Computed values

[rev-vdW-DF2//r2SCAN+rVV10] clean Si(001)-2×1, with its top layer of As, neutral Te atom on Si's site, 2.36 nm² cell (remark: r2SCAN+rVV10 missed its lab check): segregation energy from the ninth atomic layer to the second atomic layer (negative if favourable) = -0.86 eV, segregation energy from the ninth atomic layer to the third atomic layer (between the dimer rows) (negative if favourable) = -0.12 eV, segregation energy from the ninth atomic layer to the fourth atomic layer (under a dimer row) (negative if favourable) = 0.28 eV, segregation energy from the ninth atomic layer to the sixth atomic layer (negative if favourable) = -0.01 eV